compound  space group  system  method  remark  result
MgO  Fm-3m, #225  Os incorporated on the Mg sublattice, spin magnetic moments of 0 and 1 μB in charge states 0 and -1, respectively  DD-r²SCAN  such values missed their lab check  vertical excitation energy from the defect level to the CBM, initial charge state -1 2.97 eV; Eem for hole capture at q = -1 (vertical, if radiative) 5.65 eV
indium substituting for silicon with added hydrogen close to the interface between Si3N4 and Si(001)  -  Si side of interface 1, d = 3.9 Å  r²SCAN  one site in one model; not checked against measurements  E_bind of H (isolated-atom reference, positive = stable against loss of the atom), same charge 0 with and without the atom 3.04 eV; hydrogen binding energy referenced to the free atom for a Fermi level at the silicon valence band edge (positive when bound) 3.04 eV; Eb vs. free H atom (EF at Si midgap, positive if bound) 2.75 eV; energy required to remove H as a free atom with EF at the bottom of the Si conduction band 2.37 eV
an extra Ag atom in amorphous Pd80Si20  -  relaxed from the largest voids, mean over sites  r²SCAN  not checked against measurements; a learned potential made the glass  insertion energy relative to bulk Ag 0.78 eV; saddle-point solution energy of the lowest-barrier hop vs. bulk Ag 1.68 eV
TiSi2  Cmcm, #63  Li incorporated on the Si sublattice, most stable of the symmetry-inequivalent sites, chemical-potential limits from the pure elements or the onset of spontaneous vacancies, other compounds neglected  PBEsol on r²SCAN geometries  not checked against measurements  heat of solution of bulk lithium at the Ti-rich limit -0.64 eV; heat of solution of bulk lithium at the Si-rich limit 0.37 eV
chlorine interstitial (Cl_i) in amorphous Ga-Zn oxide with Ga:Zn = 5:1  -  EF − E_CBM = 0, Δμ = 0 with respect to ½Cl2  HISS  a learned potential made the glass; not checked against measurements  formation energy spread (1σ) over sites at charge -1 0.29 eV
MoN  Pnma, #62  Cr diffusion via vacancies, on the Mo site, paired with a V_Mo, axes b < c < a  RPBE on r²SCAN geometries  not checked against measurements; the perfect host can distort, which makes this less sure  Eb(solute–vacancy), with Eb > 0 for attraction 0.11 eV
clean Si0.25Ge0.75(001)-2×1  -  gain peak (mostly the Si-H stretch of SiH bonded to two Ge and Si) in the infrared difference spectrum (after less before, reacting groups only, field normal to the surface, 20 cm-1 line width) of the step BH3(g) → BH2* + H* (at the two atoms of one dimer (bare Si and bare Si)), 2.5 nm² cell  r²SCAN+rVV10  the product may have lower forms  harm. freq. 2121 cm^-1
*N2H4 → *NH2NH + *H on PF3*-precovered Ru(0001), 2.9 PF3* nm⁻²  -  surface cell area 1.02 nm²  RPBE//rev-vdW-DF2  -  forward barrier Ea,fwd, referenced to the adsorbed reactant 1.08 eV; reverse barrier referenced to the products adsorbed separately 1.54 eV; change in transition-state energy from the clean surface, with both energies relative to the gas -0.05 eV